| formula | space group | case | theory | remark | result |
|---|---|---|---|---|---|
| near-interface V_Ga for SiO2 on polar-face Al0.25Ga0.75N | - | depth 5.8 Å into Al0.25Ga0.75N from interface 1 (metal-face Al0.25Ga0.75N(0001)/SiO2 interface), bonded to 4 N | r²SCAN | one site in one model; the defect moves or rebonds away from this site; includes a wider rearrangement of the stack; not converged with the cell's size; an unsure charge correction; the same calculation in HSE06 missed its lab check | transition level above valence band of Al0.25Ga0.75N (+3/0) 0.25 eV |
| Br loss from SiHBr3* to give SiHBr2* and Br* on the Si-terminated (10-11) facet of hexagonal-phase MoSi2 | - | - | harmonic transition-state theory on r2SCAN+rVV10//rev-vdW-DF2 | the same calculation in rev-vdW-DF2 missed its lab check on barriers; the surface itself rearranges; a bond is so stretched that an adsorbate may be little more than its pieces; the saddle is mainly another motion than the bond's breaking; further bonds break past the saddle | log10 of the backward rate constant in s⁻¹ (300 °C, per site at unit coverages) -2.8 |
| polar orthorhombic (Pca21) HfO2 with Ca on 3.12% of the cation sites and Mo on 3.12% of the cation sites | - | zero pressure, single Hf30CaMoO64 SQS realization, lowest switching path found with all atoms free to move independently, 32 f.u. | HSE06 on r2SCAN+rVV10 geometries | not checked against measurements | switching barrier 34.9 meV per formula unit |
| SiHOC(CF3)(CHC(CF3)(O))(a) → SiOC(CF3)(CHC(CF3)(O))(a) + H(a) on rhodium(100) | - | - | rev-vdW-DF2 | this method missed its lab check; further bonds break past the saddle | activation barrier from the adsorbed reactant 0.52 eV |
| non-crystalline InGaZnO4 | - | Ga atom (neighbours O at 1.83, 1.89 and 1.94 Å; nearest metal Zn at 2.87 Å; 1.92 Å from the defect) with the most spin in its sphere at an O vacancy holding one H (charge 0; as H on metal; the missing O was bonded to 1 Ga and 2 Zn; nearest metals Ga at 1.9 Å, Zn at 1.9 Å, Zn at 2.2 Å, Zn at 3.4 Å and Ga at 3.8 Å) | HSE06 on r2SCAN geometries | not checked against measurements; a learned potential made the glass; it may ionize in a larger cell; this method's Ga and In couplings were 30 to 70% too small in two measured radicals; the isotropic part lacks core polarization; this form is never the stable one in HSE06 | isotropic ⁶⁹Ga hyperfine coupling 3691 MHz; principal ⁶⁹Ga hyperfine value (smallest in size) 3621 MHz; principal ⁶⁹Ga hyperfine value (middle in size) 3623 MHz; principal ⁶⁹Ga hyperfine value (largest in size) 3829 MHz |
| bare W(110) slab | - | surface W atom (bonded to 10 W, and to B of the adsorbate; level with the adsorbate-free surface's top heavy atom) beside the adsorbed product of the step BH3 → BH2* + H*, adsorbate coverage of 0.88 per nm² | r2SCAN+rVV10 | the product may have lower forms | shortest bond length W-W 2.69 Å; longest bond length W-W 3.18 Å; bond length W-B (to the adsorbate) 2.69 Å |
| hydroxylated α-Al2O3(0001) slab carrying 15.3 bridging OH groups per square nanometre | - | reaction O-H* + AlHMe2 → O-AlMe2* + H2 (first ligand exchange), periodic cell with a 1.37 nm² cross section | r2SCAN+rVV10 | this method missed its lab check on barriers; a higher saddle may lie on the way; other bonds change too | activation barrier (from the adsorbed state) 0.42 eV; transition-state energy (relative to the separated reactants) -1.50 eV; reverse barrier (from the adsorbed products) 0.69 eV |
| clean rutile SnO2(110) | - | ordered monolayer of the thiol C10H5F17S (R-SH → RS* + H*, R = 1H,1H,2H,2H-perfluorodecyl, H* on a surface anion) | optB88-vdW on rev-vdW-DF2 geometries | not checked against measurements; sensitive to the slab's thickness; a small difference, which magnifies errors | reaction energy per added molecule (on going from 1.86 to 2.33 per nm², negative if favourable) -2.7 eV; reaction energy per added molecule (on going from 2.33 to 3.11 per nm², negative if favourable) -2.6 eV |
| a Ge vacancy near the interface of SiO2 on Si0.5Ge0.5(001) strained to Si | - | 3.3 Å into the Si0.5Ge0.5 from interface 2, at a site bonded to 2 Ge + 2 Si | r²SCAN | one site in one model; one charge is only metastable; not converged with the cell's size; the same calculation in HSE06 missed its lab check | transition level above valence band of Si0.5Ge0.5 (+1/0) -0.21 eV |
| a-In-Zn-O (cation ratio In:Zn = 1:1) | - | O atom (bonded to 2 In and 2 Zn; 3.14 Å from the defect) at an O vacancy with one H 2.2 Å away (charge -1; as H on metal; the missing O was bonded to 2 In and 1 Zn; the metals nearest to the vacant site are Zn at 1.7 Å, In at 1.7 Å, In at 1.9 Å, Zn at 3.1 Å and Zn at 3.5 Å) | r²SCAN | such values missed their lab check; a learned potential made the glass; it may ionize in a larger cell; metals trap two of the electrons, and in HSE06 such forms are almost never as stable as charge +1 | quadrupole coupling C_Q of ¹⁷O -3.04 MHz; field-gradient asymmetry η 0.69 |
| titanium trialuminide (TiAl3) | No. 139 | vacancy-mediated migration of Bi, on the Al sublattice, in a pair with one Al vacancy | PBEsol on r2SCAN geometries | the same calculation in r2SCAN missed its lab check; an upper bound | activation energy of diffusion at a fixed vacancy concentration 0.43 eV |
| SiOₓ glass (x = 1.5, simulated as Si44O66) | - | one He atom | transition-state theory on r2SCAN on r2SCAN+rVV10 geometries | not checked against measurements; the glass is a bond-switching model; uncertain by an order of magnitude or more; a real film may be far more permeable | log10 of the permeability in mol/(m s Pa) (dilute gas, 25 °C, median over 5 cells) -17.2; log10 of the permeability in mol/(m s Pa) (dilute gas, 200 °C, median over 5 cells) -15.7; log10 of the permeability in mol/(m s Pa) (dilute gas, 400 °C, median over 5 cells) -14.9; log10 of the permeability in mol/(m s Pa) (dilute gas, 900 °C, median over 5 cells) -14.1 |